Simulation summary

Ra₂CaWO₆ [Fm-3m] was studied in r²SCAN + spin-orbit coupling, where its valence spin splitting equals 0.00 meV, its valence spin splitting coefficient α equals 0.00 eV Å, its conduction spin splitting equals 0.00 meV and its conduction spin splitting coefficient α equals 0.00 eV Å.
Cs₄Rb₃KBr₈ [R-3m] was studied in r²SCAN + spin-orbit coupling, where its valence spin splitting equals 0.00 meV, its valence spin splitting coefficient α equals 0.00 eV Å, its conduction spin splitting equals 0.00 meV and its conduction spin splitting coefficient α equals 0.00 eV Å.
Within r²SCAN + spin-orbit coupling, KTlBeCl4 [P21/m] is found to have a valence spin splitting of 0.00 meV, a valence spin splitting coefficient α of 0.00 eV Å, a conduction spin splitting of 0.00 meV and a conduction spin splitting coefficient α of 0.00 eV Å.
Within r²SCAN + spin-orbit coupling, Pb₂(HF₂)(PF₆)F₂ [P-1] is found to have a valence spin splitting of 0.00 meV, a valence spin splitting coefficient α of 0.00 eV Å, a conduction spin splitting of 0.00 meV and a conduction spin splitting coefficient α of 0.00 eV Å.